Relaxed structures from a DFT study of these cases:
- an O vacancy with added 2 H near the interface of orthorhombic Hf0.5Zr0.5O2(100) on amorphous SiO2
- an O vacancy near the interface of orthorhombic Hf0.5Zr0.5O2(100) on amorphous SiO2

They can include metastable forms and reference structures, such as a clean host or a free molecule. Learned potentials proposed many of the starting structures, and made any amorphous part.

A periodic cell (H2Hf25O173Si37Zr25, charge +1, net moment 1 μB), relaxed in r2SCAN:
262
Lattice="11.3069 0 0 0.0483 11.343 0 0 0 25.8547" pbc="T T T"
O 9.68 7.986 0
O 11.183 10.271 0.032
O 6.728 1.062 0.156
O 2.867 6.004 0.158
O 4.938 7.647 0.215
O 7.257 8.83 0.248
O 9.302 1.876 0.285
O 0.332 6.77 0.317
O 4.868 4.103 0.404
O 2.443 10.914 0.369
Zr 2.424 1.835 0.941
Zr 9.111 4.112 0.935
Hf 1.087 4.962 0.927
Hf 3.55 9.285 1.034
Zr 11.292 8.601 1.178
Zr 4.641 5.836 1.28
Zr 6.831 10.685 1.261
Hf 10.465 0.604 1.429
Hf 5.912 2.768 1.353
Hf 8.229 7.392 1.391
O 8.798 10.729 1.738
O 4.254 1.583 1.776
O 10.916 3.681 1.823
O 6.591 6.19 1.854
O 1.859 8.441 1.879
O 7.691 3.313 2.424
O 2.031 3.407 2.44
O 5.319 10.081 2.398
O 0.937 1.083 2.461
O 8.896 5.602 2.582
O 4.164 7.91 2.645
O 9.914 7.918 2.554
O 6.49 1.013 2.743
O 3.217 5.583 2.664
O 11.039 10.227 2.687
O 0.707 6.117 2.939
O 5.291 4.014 3.01
O 7.486 8.668 2.963
O 3.01 10.721 3.038
O 9.789 1.611 3.11
Zr 4.597 0.504 3.61
Zr 0.266 2.846 3.607
Zr 7.062 5.106 3.639
Zr 2.422 7.326 3.607
Zr 9.272 9.687 3.711
Hf 5.648 8.585 3.943
Hf 7.953 1.806 4.009
Hf 3.427 4.075 4.009
Hf 10.311 6.293 4.006
Hf 1.256 10.879 3.978
O 3.498 1.984 4.463
O 10.333 4.23 4.515
O 5.827 6.526 4.473
O 1.241 8.789 4.501
O 8.099 11.091 4.532
O 0.508 1.279 5.04
O 5.07 10.329 5.027
O 7.297 3.545 5.051
O 2.761 5.814 5.13
O 9.574 8.083 5.055
O 1.679 3.555 5.235
O 8.474 5.817 5.226
O 6.183 1.283 5.336
O 3.942 8.084 5.251
O 10.71 10.378 5.285
O 4.684 4.253 5.72
O 0.187 6.514 5.724
O 6.966 8.798 5.671
O 2.47 11.078 5.726
O 9.173 2.008 5.764
Zr 2.306 1.8 6.283
Zr 9.12 4.073 6.288
Zr 4.586 6.352 6.27
Zr 0.08 8.621 6.269
Zr 6.861 10.867 6.272
Hf 10.376 0.626 6.611
Hf 5.848 2.877 6.631
Hf 8.131 7.413 6.585
Hf 3.653 9.676 6.599
Hf 1.382 5.136 6.655
O 6.441 6.209 7.128
O 1.937 8.547 7.129
O 4.137 1.736 7.188
O 10.96 3.993 7.179
O 8.675 10.861 7.209
O 0.826 1.132 7.621
O 9.896 7.942 7.644
O 7.611 3.428 7.695
O 3.171 5.649 7.71
O 5.401 10.236 7.662
O 2.009 3.396 7.945
O 8.78 5.672 7.868
O 4.3 7.979 7.851
O 11.029 10.216 7.852
O 6.515 1.143 7.971
O 7.523 8.578 8.305
O 9.766 1.803 8.429
O 5.268 3.929 8.447
O 0.771 6.258 8.36
O 3.061 10.813 8.387
Zr 6.942 5.21 8.922
Zr 2.529 7.441 8.877
Zr 9.214 9.732 8.903
Zr 4.719 0.641 8.969
Zr 0.188 2.905 8.956
Hf 7.896 1.912 9.238
Hf 10.226 6.405 9.174
Hf 1.214 10.834 9.161
Hf 3.436 4.058 9.345
Hf 5.709 8.73 9.271
O 5.732 6.635 9.685
O 1.23 8.77 9.653
O 10.297 4.338 9.871
O 8.352 0.035 10.016
O 3.533 1.985 9.998
O 0.582 1.219 10.144
O 9.636 8.136 10.219
O 2.753 5.837 10.276
O 5.168 10.479 10.274
O 8.396 6.003 10.435
O 10.735 10.34 10.402
O 7.482 3.606 10.465
O 3.916 8.227 10.526
O 6.209 1.474 10.636
O 1.623 3.559 10.638
O 7.119 9.05 10.868
O 4.742 4.34 11.035
O 11.316 6.531 11.036
H 9.316 2.218 11.112
O 2.265 10.867 11.125
Zr 2.188 1.575 11.531
Zr 4.479 6.444 11.455
Zr 0.174 8.63 11.453
Zr 9.056 4.407 11.586
Hf 10.076 0.376 11.705
Zr 6.759 11.013 11.696
Hf 8.247 7.638 11.817
Hf 1.281 5.28 11.869
Hf 5.913 3.08 12.148
O 6.412 6.495 12.166
H 9.054 2.332 12.276
O 1.879 8.23 12.28
Hf 3.382 9.546 12.314
O 10.881 4.027 12.524
O 0.275 1.526 12.621
O 8.493 11.238 12.608
O 3.058 5.828 12.859
O 9.895 8.246 12.874
O 3.488 1.021 12.973
O 8.798 5.911 13.045
O 11.005 10.37 12.977
O 5.191 10.437 13.094
O 6.105 1.313 13.168
O 4.618 7.838 13.167
O 1.896 3.312 13.287
O 7.39 3.964 13.254
Si 0.282 2.907 13.443
O 7.288 8.455 13.471
O 4.527 3.447 13.581
Si 6.121 7.387 13.564
Si 4.807 0.543 13.806
O 0.832 5.887 13.778
Si 10.357 9.303 14.043
Si 7.794 5.279 14.193
O 2.709 9.9 14.16
Si 2.309 6.151 14.342
Si 3.165 3.531 14.411
O 6.507 6.206 14.643
O 0.336 8.718 14.802
O 11.041 2.712 14.895
O 9.225 9.617 15.147
O 2.899 4.909 15.202
O 2.581 7.478 15.193
Si 1.901 8.955 15.18
O 4.764 0.691 15.427
O 2.858 2.36 15.486
O 8.663 5.033 15.519
O 0.368 0.298 15.973
Si 11.062 1.768 16.212
Si 4.099 1.847 16.391
O 5.048 3.173 16.546
O 9.542 7.37 16.465
O 9.508 1.57 16.601
Si 9.233 8.959 16.651
O 1.81 9.569 16.69
Si 9.417 5.787 16.759
O 10.803 5 17.049
Si 0.574 10.508 17.153
O 0.548 2.624 17.328
O 7.494 3.083 17.309
O 7.806 9.156 17.441
O 10.48 9.694 17.399
Si 6.04 3.594 17.759
O 3.672 1.403 17.891
Si 8.687 2.167 17.857
Si 11.08 3.804 18.128
O 8.652 5.587 18.149
O 6.108 5.17 18.156
O 0.895 11.334 18.507
O 8.052 0.938 18.675
O 9.726 3.089 18.705
Si 7.083 8.921 18.91
Si 7.341 5.817 19.031
O 5.565 2.754 19.054
O 5.466 9.063 19.18
O 0.664 4.324 19.34
O 7.319 7.389 19.32
Si 4.259 1.852 19.358
O 1.267 6.901 19.684
O 7.794 9.963 19.92
Si 8.445 0.07 19.977
Si 0.319 10.953 19.972
O 4.726 0.537 20.146
O 0.545 9.374 20.078
O 10.072 11.266 20.057
O 3.293 2.661 20.396
O 7.473 5.055 20.441
Si 1.157 5.436 20.37
O 3.08 8.727 20.398
Si 1.545 8.234 20.569
Si 4.686 8.788 20.6
O 2.624 5.102 20.927
O 0.986 0.441 21.138
O 5.076 4.371 21.201
O 7.991 0.895 21.264
O 5.188 7.432 21.34
Si 3.567 3.912 21.428
Si 4.693 0.152 21.724
Si 6.577 4.61 21.707
O 0.172 5.521 21.659
O 5.06 9.924 21.7
O 1.081 7.934 22.099
O 7.202 3.248 22.285
O 3.264 0.419 22.371
Si 7.238 1.652 22.437
Si 1.693 0.651 22.558
O 5.755 1.03 22.568
O 6.493 5.763 22.846
Si 0.449 6.617 22.824
Si 5.459 7.013 22.884
O 3.38 3.674 23.028
O 1.396 2.13 23.151
O 4.081 6.676 23.646
O 10.396 6.775 23.679
O 6.169 8.214 23.736
O 1.228 10.918 23.67
O 8.101 1.386 23.787
O 1.602 6.192 23.862
Si 2.512 2.847 24.122
Si 2.817 6.933 24.654
O 3.313 1.73 24.961
O 2.645 8.464 25.157
Si 5.879 8.671 25.238
Si 7.927 1.897 25.281
Si 10.185 6.44 25.263
Si 1.136 11.098 25.255
O 1.872 3.579 25.48
O 10.681 4.788 25.511
O 7.433 3.4 25.639
O 5.206 10.098 25.623
O 0.592 1.224 25.785
O 8.638 5.894 25.814

A periodic cell (H2Hf25O173Si37Zr25, charge -1, net moment 1 μB), relaxed in r2SCAN:
262
Lattice="11.3069 0 0 0.0483 11.343 0 0 0 25.8547" pbc="T T T"
O 9.679 7.99 0.002
O 11.185 10.262 0.025
O 6.727 1.062 0.143
O 2.868 6.005 0.158
O 4.931 7.65 0.228
O 7.254 8.838 0.245
O 9.305 1.876 0.269
O 0.339 6.781 0.307
O 4.877 4.121 0.378
O 2.441 10.921 0.369
Zr 9.106 4.12 0.938
Zr 2.41 1.84 0.955
Hf 1.087 4.976 0.955
Hf 3.55 9.31 1.083
Zr 11.292 8.603 1.191
Hf 5.9 2.779 1.344
Zr 4.637 5.833 1.299
Zr 6.83 10.693 1.273
Hf 10.459 0.607 1.433
Hf 8.224 7.398 1.396
O 8.795 10.736 1.725
O 4.246 1.593 1.763
O 10.911 3.68 1.81
O 6.59 6.198 1.841
O 1.857 8.44 1.875
O 0.935 1.083 2.45
O 7.679 3.316 2.406
O 2.018 3.409 2.428
O 5.314 10.077 2.397
O 8.891 5.608 2.567
O 9.907 7.923 2.556
O 6.476 1.018 2.727
O 3.187 5.583 2.653
O 4.152 7.912 2.662
O 11.031 10.234 2.682
O 0.691 6.119 2.919
O 5.275 4.04 2.975
O 7.481 8.675 2.953
O 3.007 10.715 3.008
O 9.78 1.619 3.09
Zr 4.596 0.509 3.624
Zr 0.255 2.851 3.616
Zr 7.057 5.119 3.645
Zr 2.417 7.328 3.635
Zr 9.27 9.69 3.73
Hf 7.941 1.813 4.01
Hf 3.417 4.085 4.018
Hf 10.301 6.3 4.015
Hf 5.649 8.585 3.964
Hf 1.257 10.876 3.985
O 3.491 1.993 4.435
O 10.323 4.238 4.49
O 5.818 6.528 4.453
O 1.236 8.793 4.49
O 8.089 11.098 4.51
O 0.501 1.28 5.018
O 7.284 3.555 5.032
O 5.06 10.333 5.022
O 2.748 5.817 5.122
O 9.566 8.089 5.057
O 1.671 3.559 5.219
O 8.467 5.829 5.209
O 6.173 1.29 5.309
O 3.944 8.08 5.264
O 10.713 10.376 5.276
O 9.164 2.013 5.728
O 4.679 4.26 5.695
O 0.183 6.521 5.703
O 6.967 8.806 5.659
O 2.48 11.084 5.697
Zr 2.295 1.809 6.293
Zr 9.106 4.084 6.294
Zr 4.579 6.351 6.304
Zr 0.06 8.624 6.297
Zr 6.85 10.881 6.283
Hf 10.36 0.636 6.612
Hf 5.839 2.887 6.644
Hf 8.127 7.425 6.612
Hf 3.641 9.68 6.621
Hf 1.363 5.142 6.672
O 10.949 3.981 7.141
O 6.435 6.239 7.107
O 1.92 8.553 7.116
O 4.131 1.733 7.161
O 8.672 10.843 7.178
O 0.825 1.121 7.586
O 7.614 3.428 7.672
O 3.15 5.661 7.695
O 9.89 7.95 7.659
O 5.401 10.227 7.652
O 8.787 5.677 7.837
O 11.024 10.226 7.846
O 6.511 1.147 7.934
O 1.992 3.403 7.93
O 4.266 7.983 7.87
O 0.744 6.267 8.342
O 7.516 8.581 8.311
O 9.756 1.77 8.368
O 5.245 3.945 8.399
O 3.051 10.823 8.364
Zr 6.98 5.213 8.949
Zr 2.487 7.448 8.902
Zr 9.226 9.752 8.923
Zr 4.736 0.634 8.965
Zr 0.157 2.925 8.972
Hf 1.204 10.874 9.164
Hf 7.9 1.907 9.259
Hf 3.436 4.057 9.349
Hf 10.191 6.378 9.253
Hf 5.71 8.698 9.294
O 1.209 8.817 9.646
O 5.706 6.616 9.677
O 10.333 4.354 9.847
O 3.549 1.986 9.956
O 8.282 11.318 9.977
O 0.66 1.272 10.108
O 7.357 3.633 10.345
O 2.753 5.844 10.253
O 9.618 8.173 10.251
O 5.138 10.451 10.26
O 8.385 5.971 10.414
O 10.7 10.468 10.41
O 3.886 8.216 10.549
O 6.168 1.434 10.593
O 1.66 3.578 10.63
H 9.379 2.185 10.71
O 7.051 8.957 10.913
O 4.712 4.321 11.031
O 0.075 6.623 10.998
O 2.276 10.874 11.109
Zr 0.141 8.736 11.448
Zr 2.218 1.596 11.515
Zr 4.476 6.42 11.452
Zr 9 4.025 11.701
Zr 6.746 10.96 11.665
Hf 9.968 0.519 11.803
Hf 8.274 7.527 11.838
Hf 1.243 5.305 11.855
Hf 5.951 3.046 12.106
O 6.392 6.431 12.182
O 1.828 8.307 12.314
Hf 3.372 9.553 12.311
O 10.978 4.032 12.477
O 0.382 1.468 12.631
O 8.452 11.115 12.617
H 9.35 2.266 12.763
O 3.026 5.853 12.84
O 9.922 8.213 12.891
O 3.505 0.99 12.963
O 10.95 10.402 12.996
O 6.121 1.279 13.136
O 8.791 5.835 13.056
O 5.197 10.405 13.108
O 4.616 7.82 13.172
O 1.929 3.297 13.27
O 7.337 3.93 13.317
Si 0.3 2.878 13.399
O 7.311 8.378 13.488
O 4.552 3.423 13.574
Si 6.114 7.347 13.566
Si 4.828 0.526 13.787
O 0.815 5.902 13.786
Si 10.338 9.305 14.036
Si 7.776 5.262 14.199
O 2.728 9.907 14.193
Si 2.295 6.155 14.33
Si 3.183 3.531 14.377
O 6.484 6.183 14.671
O 0.318 8.767 14.841
O 11.13 2.737 14.889
O 2.915 4.912 15.174
O 2.554 7.475 15.206
Si 1.895 8.962 15.183
O 9.203 9.602 15.154
O 4.794 0.699 15.417
O 2.883 2.379 15.489
O 8.633 5.032 15.555
O 0.386 0.306 15.976
Si 11.109 1.791 16.188
Si 4.126 1.855 16.369
O 9.55 7.366 16.504
O 9.547 1.613 16.573
O 5.082 3.174 16.561
Si 9.232 8.955 16.65
O 1.806 9.567 16.713
Si 9.414 5.778 16.766
O 10.805 4.994 17.056
Si 0.567 10.511 17.147
O 0.58 2.628 17.337
O 7.523 3.077 17.345
O 10.464 9.712 17.408
O 7.805 9.152 17.452
Si 8.731 2.161 17.848
Si 6.066 3.587 17.774
O 3.697 1.41 17.88
Si 11.102 3.801 18.128
O 6.129 5.161 18.183
O 8.678 5.582 18.181
O 0.814 0.008 18.507
O 8.123 0.903 18.647
O 9.761 3.072 18.721
Si 7.09 8.917 18.915
Si 7.363 5.814 19.049
O 5.588 2.744 19.071
O 5.473 9.058 19.189
Si 4.27 1.852 19.349
O 0.678 4.33 19.345
O 7.327 7.388 19.336
O 1.289 6.902 19.689
O 7.792 9.964 19.931
Si 8.458 0.065 19.981
Si 0.325 10.954 19.978
O 4.715 0.53 20.142
O 0.57 9.376 20.061
O 10.077 11.237 20.139
O 3.309 2.665 20.392
Si 1.17 5.438 20.376
O 3.094 8.728 20.42
O 7.489 5.068 20.47
Si 1.557 8.238 20.573
Si 4.701 8.789 20.613
O 2.637 5.102 20.931
O 1.012 0.441 21.133
O 7.967 0.926 21.232
O 5.086 4.375 21.212
Si 3.577 3.91 21.435
O 5.202 7.436 21.354
Si 4.695 0.158 21.723
Si 6.583 4.621 21.727
O 0.183 5.529 21.661
O 5.078 9.932 21.704
O 1.069 7.948 22.095
O 7.208 3.26 22.303
O 3.27 0.413 22.378
Si 7.239 1.661 22.435
Si 1.699 0.655 22.564
O 5.751 1.047 22.559
Si 0.452 6.628 22.832
O 6.494 5.771 22.866
Si 5.459 7.021 22.905
O 3.383 3.671 23.031
O 1.401 2.138 23.141
O 4.077 6.68 23.65
O 10.396 6.781 23.677
O 1.226 10.923 23.668
O 8.103 1.377 23.777
O 6.16 8.226 23.75
O 1.613 6.209 23.855
Si 2.509 2.852 24.134
Si 2.818 6.95 24.672
O 3.306 1.728 24.958
O 2.65 8.48 25.158
Si 7.928 1.896 25.276
Si 10.187 6.446 25.269
Si 5.866 8.679 25.259
Si 1.135 11.098 25.259
O 1.868 3.587 25.482
O 10.683 4.8 25.513
O 7.437 3.401 25.617
O 5.196 10.107 25.632
O 0.585 1.224 25.773
O 8.635 5.9 25.803

A periodic cell (H2Hf25O173Si37Zr25), relaxed in r2SCAN:
262
Lattice="11.3069 0 0 0.0483 11.343 0 0 0 25.8547" pbc="T T T"
O 9.682 7.986 0.001
O 11.185 10.266 0.026
O 6.729 1.065 0.15
O 2.869 6.003 0.161
O 4.935 7.651 0.228
O 9.305 1.877 0.275
O 0.338 6.773 0.312
O 7.258 8.833 0.252
O 4.875 4.114 0.394
O 2.443 10.917 0.364
Zr 2.42 1.837 0.947
Zr 9.111 4.115 0.939
Hf 1.089 4.968 0.94
Hf 3.553 9.301 1.064
Zr 11.298 8.602 1.181
Zr 4.642 5.837 1.293
Zr 6.834 10.691 1.265
Hf 10.465 0.605 1.427
Hf 5.908 2.775 1.35
Hf 8.231 7.395 1.397
O 8.799 10.731 1.732
O 4.254 1.588 1.768
O 10.917 3.682 1.816
O 6.593 6.196 1.853
O 1.862 8.439 1.88
O 0.941 1.083 2.447
O 7.688 3.316 2.417
O 2.029 3.409 2.437
O 5.325 10.076 2.398
O 8.897 5.606 2.581
O 9.918 7.921 2.555
O 6.485 1.015 2.735
O 3.208 5.582 2.664
O 4.162 7.911 2.661
O 11.041 10.23 2.679
O 0.705 6.119 2.932
O 5.289 4.028 2.998
O 7.491 8.666 2.966
O 3.017 10.716 3.009
O 9.788 1.617 3.093
Zr 4.602 0.506 3.615
Zr 0.265 2.851 3.609
Zr 7.064 5.115 3.648
Zr 2.425 7.324 3.624
Zr 9.276 9.688 3.719
Hf 7.951 1.813 4.008
Hf 3.43 4.08 4.02
Hf 10.312 6.299 4.014
Hf 5.655 8.584 3.958
Hf 1.265 10.877 3.972
O 3.503 1.99 4.447
O 10.338 4.24 4.505
O 5.829 6.526 4.475
O 1.251 8.792 4.497
O 8.103 11.097 4.522
O 0.515 1.277 5.01
O 7.294 3.555 5.048
O 5.074 10.333 5.022
O 2.762 5.816 5.133
O 9.575 8.087 5.06
O 1.682 3.557 5.235
O 8.477 5.825 5.228
O 6.186 1.291 5.327
O 3.952 8.082 5.266
O 10.72 10.371 5.266
O 9.18 2.023 5.723
O 4.688 4.258 5.718
O 0.195 6.522 5.716
O 6.971 8.802 5.673
O 2.491 11.084 5.699
Zr 2.312 1.803 6.287
Zr 9.121 4.082 6.294
Zr 4.588 6.353 6.296
Zr 0.08 8.625 6.279
Zr 6.862 10.878 6.28
Hf 10.377 0.635 6.582
Hf 5.856 2.885 6.646
Hf 8.134 7.424 6.61
Hf 3.658 9.683 6.612
Hf 1.378 5.14 6.671
O 6.445 6.225 7.138
O 1.935 8.566 7.131
O 4.144 1.748 7.182
O 10.958 4.001 7.166
O 8.681 10.858 7.192
O 0.829 1.126 7.569
O 7.625 3.435 7.698
O 3.164 5.657 7.711
O 9.9 7.959 7.657
O 5.409 10.236 7.656
O 11.037 10.225 7.833
O 8.787 5.686 7.87
O 4.286 7.984 7.868
O 6.53 1.149 7.956
O 1.996 3.399 7.954
O 9.771 1.783 8.322
O 7.53 8.596 8.319
O 5.271 3.94 8.44
O 0.762 6.277 8.353
O 3.071 10.835 8.368
Zr 6.964 5.208 8.948
Zr 2.507 7.454 8.897
Zr 9.245 9.767 8.908
Zr 4.747 0.654 8.971
Zr 0.159 2.903 8.963
Hf 1.224 10.851 9.145
Hf 10.219 6.429 9.216
Hf 7.943 1.905 9.25
Hf 5.717 8.717 9.284
Hf 3.433 4.06 9.356
O 5.731 6.629 9.689
O 1.203 8.796 9.652
O 10.339 4.391 9.866
O 8.295 0.014 10.025
O 3.574 2.002 10.001
O 0.726 1.262 10.061
O 9.616 8.185 10.245
O 2.758 5.849 10.269
O 5.151 10.468 10.257
O 7.47 3.577 10.449
O 8.41 5.968 10.443
O 10.716 10.471 10.398
O 3.898 8.224 10.546
O 6.197 1.455 10.625
H 9.557 2.192 10.598
O 1.648 3.583 10.647
O 7.058 8.989 10.914
O 4.741 4.343 11.038
O 0.038 6.606 11.022
O 2.269 10.856 11.12
Zr 2.205 1.581 11.516
Zr 4.481 6.44 11.461
Zr 0.14 8.74 11.457
Zr 9.088 4.229 11.599
Zr 6.716 10.977 11.691
Hf 9.92 0.506 11.76
Hf 8.256 7.582 11.835
Hf 1.26 5.315 11.853
Hf 5.902 3.057 12.142
O 6.406 6.462 12.18
O 1.829 8.279 12.306
Hf 3.357 9.547 12.326
H 9.11 2.324 12.541
O 10.932 4.032 12.497
O 0.303 1.508 12.57
O 8.421 11.141 12.638
O 3.034 5.848 12.851
O 9.904 8.227 12.89
O 3.472 0.98 12.984
O 8.804 5.828 13.025
O 10.932 10.41 12.975
O 5.181 10.406 13.115
O 6.081 1.289 13.163
O 4.618 7.818 13.185
O 1.902 3.287 13.287
O 7.327 3.939 13.272
Si 0.286 2.878 13.405
O 7.308 8.397 13.5
O 4.511 3.425 13.576
Si 6.119 7.355 13.576
Si 4.795 0.518 13.812
O 0.814 5.886 13.779
Si 10.326 9.324 14.036
Si 7.78 5.244 14.178
O 2.714 9.9 14.195
Si 2.288 6.149 14.338
Si 3.152 3.521 14.405
O 6.501 6.174 14.657
O 0.31 8.767 14.819
O 11.06 2.693 14.867
O 2.893 4.906 15.19
O 2.54 7.471 15.207
Si 1.88 8.958 15.191
O 9.196 9.62 15.153
O 4.761 0.681 15.437
O 2.857 2.362 15.501
O 8.651 5.015 15.518
O 0.361 0.291 15.973
Si 11.07 1.77 16.19
Si 4.098 1.841 16.392
O 9.527 7.364 16.466
O 9.514 1.588 16.583
O 5.054 3.162 16.559
Si 9.214 8.952 16.645
Si 9.404 5.777 16.745
O 1.789 9.56 16.715
O 10.796 5.001 17.044
Si 0.548 10.504 17.154
O 0.552 2.63 17.311
O 7.499 3.072 17.333
O 7.789 9.145 17.443
O 10.452 9.693 17.408
Si 6.043 3.58 17.771
O 3.671 1.399 17.898
Si 8.705 2.16 17.854
Si 11.086 3.804 18.116
O 8.648 5.579 18.146
O 6.105 5.155 18.172
O 0.799 0.006 18.505
O 8.097 0.912 18.665
O 9.741 3.081 18.707
Si 7.079 8.911 18.912
Si 7.344 5.808 19.033
O 5.57 2.738 19.068
O 5.464 9.056 19.189
O 0.669 4.329 19.33
O 7.314 7.38 19.326
Si 4.258 1.842 19.363
O 1.279 6.901 19.686
O 7.793 9.952 19.923
Si 8.447 0.057 19.986
Si 0.316 10.953 19.98
O 0.564 9.376 20.064
O 10.069 11.241 20.132
O 4.715 0.524 20.152
O 3.299 2.655 20.405
O 7.481 5.054 20.449
Si 1.162 5.434 20.367
O 3.087 8.725 20.419
Si 1.551 8.234 20.572
Si 4.694 8.786 20.614
O 2.63 5.097 20.921
O 1.007 0.443 21.13
O 7.958 0.901 21.248
O 5.08 4.372 21.205
Si 3.571 3.91 21.433
O 5.195 7.43 21.352
Si 4.693 0.149 21.732
Si 6.58 4.612 21.713
O 0.18 5.52 21.658
O 5.076 9.923 21.71
O 1.068 7.94 22.096
O 7.204 3.251 22.292
O 3.265 0.402 22.384
Si 7.231 1.654 22.439
Si 1.695 0.651 22.56
O 5.744 1.041 22.573
Si 0.451 6.618 22.827
O 6.497 5.763 22.854
Si 5.462 7.013 22.898
O 3.381 3.677 23.031
O 1.402 2.133 23.144
O 4.083 6.674 23.655
O 10.397 6.771 23.678
O 6.17 8.213 23.749
O 1.218 10.919 23.665
O 8.1 1.382 23.782
O 1.61 6.201 23.857
Si 2.512 2.85 24.128
Si 2.819 6.941 24.666
O 3.312 1.73 24.958
O 2.648 8.471 25.161
Si 7.928 1.899 25.278
Si 10.187 6.441 25.266
Si 5.875 8.674 25.252
Si 1.136 11.098 25.253
O 1.871 3.582 25.482
O 10.683 4.792 25.512
O 7.437 3.403 25.629
O 5.205 10.102 25.627
O 0.59 1.224 25.774
O 8.638 5.896 25.813
